Simulation summary

the reaction CHCHC(CHC)CHCH* → CHCHC(CHC)CHC* + H* on Co(0001) by harmonic transition-state theory on rev-vdW-DF2 (remark: this method missed its lab check on barriers) -> base-10 logarithm of the forward reaction rate constant in s⁻¹ at 200 °C 9.1, base-10 logarithm of the forward reaction rate constant in s⁻¹ at 300 °C 9.8, base-10 logarithm of the forward reaction rate constant in s⁻¹ at 400 °C 10.4, log10 k$_{b}$ (s⁻¹ per site, unit coverages) at 300 °C 9.0
gaseous AlBr3 by PBE0-D3(BJ) -> μ 0.01 D, E$_{HOMO}$ -8.61 eV, calculated E$_{LUMO}$ − E$_{HOMO}$ 6.89 eV, zero-point energy (ZPE) 9.5 kJ mol⁻¹, standard-state entropy at 298 K 345 J/(mol K)